- Y4N2Te3 (Pnnm), temperature: 300: r²SCAN lattice thermal conductivity in its best direction at 300 K by the Boltzmann equation in r2SCAN 3.78 W/(m K), mean lattice thermal conductivity with one isotope of each element at 300 K by the Boltzmann equation in r2SCAN 2.62 W/(m K), share of the heat-carrying phonons' scattering that is by four-phonon collisions at 300 K by the Boltzmann equation in r2SCAN 4.0 %, free path beyond which half of the heat is carried at 300 K by the Boltzmann equation in r2SCAN 22.8 nm, lattice thermal conductivity along a at 300 K by the Boltzmann equation in r2SCAN 1.99 W/(m K), lattice thermal conductivity along b at 300 K by the Boltzmann equation in r2SCAN 2.00 W/(m K)
- ZrMn2Fe4Sn6 (Cmmm): r²SCAN bulk modulus 105 GPa
- Na3CuMo2O8 (C2/m): r²SCAN volume 13.2 Å³ per atom
- Ag8Al7MoF32(221) surface (P-1): r²SCAN surface energy 0.52 J/m²
- LiYH4 (I4_1/a): an estimate of Ce³⁺'s light (r2SCAN+U ΔSCF and a learned potential's force constants) (remark: in a strongly distorted host) estimated Stokes shift of Ce³⁺ 0.50 eV, estimated width of each of Ce³⁺'s two emission bands at 300 K 397 meV
- RbMgBi (P4/nmm): r2SCAN+rVV10 magnetic moment 0.00 μB per atom
- Sr9Bi2Te6 (P-1): HSE06 calculated least direct gap 1.54 eV
- Ti2B16ON16(BO3)2 (P-3): r²SCAN volume 10.9 Å³ per atom
- ordered W0.5Mo0.5O3 (P2_1/c): r2SCAN+U density 5.83 g/cm³, energy above competing phases 4 meV/atom
- α-LiAlO2 (R-3m), neutral O vacancy: PBE0 change of the net moment by a vacancy 0.00 μB
- Sc3C2 (Fddd): r²SCAN shear modulus 75 GPa, Young's modulus 182 GPa
- ordered BaHf0.5Zr0.5N2(001) surface (Pmma): RPBE adsorption energy of C by RPBE 2.73 eV